DFT results

With SevenNet-l3i5 (machine-learned potential), we obtain for Y2GaVO7 (Cm) (-1.5% strain applied along the [010] axis) an energy relative to the unstrained cell of 0.705 meV/atom and a uniaxial stress, positive in tension of -0.998 GPa.

With PW91, we obtain for Ga7NSb6 (R3m) a density of states within about 0.4 eV of the Fermi level of 0.128 states/eV per atom.